compound & case & theory & remark & result \\
\hline
clean Cu(111) & reaction HfCl4 → HfCl3* + Cl* at a full inhibitor layer of benzoic acid (bound by PhCOOH → C7H5O2* + ½ H2; 5.4 per nm²), less one molecule per cell,, 1.48 nm² cell & r²SCAN+rVV10 & the inhibitors move aside, over an unknown barrier & Hf–Cl distance between the reacting atoms in the transition state 3.16 Å; Hf–Cu distance between the reacting atoms in the transition state 2.89 Å; Cl–Cu distance between the reacting atoms in the transition state 2.40 Å \\
clean CoSi$_2$(111) surface with Si-Co-Si trilayer termination & reaction HfCl4 → HfCl3* + Cl* at a full inhibitor layer of (dimethylamino)trimethylsilane (bound by SiMe3(NMe2) → SiC5H14N* + H*; 2.7 per nm²), 1.10 nm² cell & r²SCAN+rVV10 & a surface atom is drawn up, over an unknown barrier & Hf–Cl distance between the reacting atoms in the transition state 4.09 Å; Cl–Si distance between the reacting atoms in the transition state 2.75 Å \\